Calculated properties

magnesium metavanadate (MgV₂O₆) in #12 / PBE0 / theoretical minimum direct band gap 5.25 eV / volumetric mass density 3.10 g cm⁻³ / energy relative to competing phases 22 meV per atom
rocksalt cesium fluoride / DFT-HSE06 / theoretical minimum direct band gap 7.49 eV
Ac1 O4 V1 in #33 / DFT-HSE06 / theoretical minimum direct band gap 5.51 eV / theoretical band gap in the presence of spin-orbit coupling 5.45 eV
Bi2 Li2 Rb1 Sb1 Se3 Te3 in #12 / DFT-HSE06 / theoretical minimum direct band gap 1.70 eV / theoretical band gap in the presence of spin-orbit coupling 0.93 eV
Cl1 Mo1 Se1 in #216 / DFT-HSE06 / theoretical minimum direct band gap 1.70 eV / theoretical band gap in the presence of spin-orbit coupling 1.63 eV
KGaGeSe4 in I-4 / DFT-HSE06 / theoretical minimum direct band gap 2.78 eV / theoretical band gap in the presence of spin-orbit coupling 2.72 eV [expt.: KGaGeSe4 (monoclinic): band gap 2.32 eV]
N6 Nb2 Pb2 Sr7 in #5 / DFT-r2SCAN / theoretical minimum direct band gap 0.50 eV / theoretical band gap in the presence of spin-orbit coupling 0.42 eV
Cu2SiTe3 in Cc / DFT-HSE06 / theoretical minimum direct band gap 0.82 eV / theoretical band gap in the presence of spin-orbit coupling 0.65 eV / volumetric mass density 5.66 g cm⁻³ / energy relative to competing phases -5 meV per atom [expt.: Cu2SiTe3 (phase not stated): density 5.47 g/cm³]
K1 Si1 Sr1 Te3 in #64 / DFT-HSE06 / theoretical minimum direct band gap 2.81 eV / theoretical band gap in the presence of spin-orbit coupling 2.60 eV
H4 Hg1 Rb2 in #11 / DFT-HSE06 / theoretical minimum direct band gap 4.27 eV / theoretical band gap in the presence of spin-orbit coupling 4.10 eV
Ca2Sb2O7 in P3121 / DFT-HSE06 / theoretical minimum direct band gap 3.64 eV / volumetric mass density 5.20 g cm⁻³ / energy relative to competing phases 6 meV per atom
Bi1 Sb1 Te1 in #62 / DFT-HSE06 / theoretical minimum direct band gap 0.08 eV / theoretical band gap in the presence of spin-orbit coupling 0.00 eV
ordered Mg₀.₅Zn₀.₅P₂ in #76 / LAK / theoretical minimum direct band gap 2.06 eV
Al1 Cr1 O3 in #194 / DFT-HSE06 / theoretical minimum direct band gap 5.15 eV
In6As2Se5S in Pmm2 / DFT-HSE06 / theoretical minimum direct band gap 1.27 eV / theoretical band gap in the presence of spin-orbit coupling 1.24 eV
Zr2N2Po in P42/nmc / DFT-HSE06 / theoretical minimum direct band gap 1.07 eV / theoretical band gap in the presence of spin-orbit coupling 0.42 eV
K3 Ni1 O2 in #92 / DFT-r2SCAN / theoretical minimum direct band gap 0.88 eV
Ca2PbSnSe4 in Imm2 / DFT-HSE06 / theoretical minimum direct band gap 0.78 eV / theoretical band gap in the presence of spin-orbit coupling 0.27 eV
BeGaAlO4 in Pnma / DFT-HSE06 / theoretical minimum direct band gap 6.52 eV / theoretical band gap in the presence of spin-orbit coupling 6.52 eV
tetragonal GeS2 in I-42d / DFT-HSE06 / theoretical minimum direct band gap 3.84 eV / theoretical band gap in the presence of spin-orbit coupling 3.56 eV [expt.: GeS2 (phase not stated): band gap 3.4 eV]
half-Heusler ZrPdGe / DFT-HSE06 / theoretical minimum direct band gap 1.71 eV / theoretical band gap in the presence of spin-orbit coupling 0.85 eV
Si1 Te2 Yb4 in #122 / DFT-HSE06 / theoretical minimum direct band gap 1.26 eV / theoretical band gap in the presence of spin-orbit coupling 1.00 eV
Li1 Na1 O1 in #129 / DFT-HSE06 / theoretical minimum direct band gap 4.68 eV
scandium borate (ScBO₃) in #15 / DFT-HSE06 / theoretical minimum direct band gap 6.47 eV
Sr3Sc2Si3O12 in Ia-3d / DFT-HSE06 / theoretical minimum direct band gap 5.51 eV
Cs8K4La4H3F21 in P-1 / DFT-HSE06 / theoretical minimum direct band gap 4.33 eV / theoretical band gap in the presence of spin-orbit coupling 4.28 eV
Be4PoTe3 in Pmn21 / DFT-HSE06 / theoretical minimum direct band gap 2.76 eV / theoretical band gap in the presence of spin-orbit coupling 2.16 eV
Cl2 S1 Zn1 in #146 / DFT-HSE06 / theoretical minimum direct band gap 3.80 eV
Li3 S4 V1 in #121 / DFT-HSE06 / theoretical minimum direct band gap 2.80 eV
Cl4 Re1 Se1 Te1 in #82 / HSE06+D3 / theoretical minimum direct band gap 3.25 eV / theoretical band gap in the presence of spin-orbit coupling 2.96 eV / volumetric mass density 4.76 g cm⁻³ / energy relative to competing phases -10 meV per atom
ordered ZnTe₀.₂₅S₀.₇₅ in #160 / DFT-HSE06 / theoretical minimum direct band gap 1.20 eV / theoretical band gap in the presence of spin-orbit coupling 0.88 eV
Bi1 O4 Sc1 in #13 / HSE06+D3 / theoretical minimum direct band gap 2.97 eV / theoretical band gap in the presence of spin-orbit coupling 2.97 eV / volumetric mass density 7.21 g cm⁻³ / energy relative to competing phases 39 meV per atom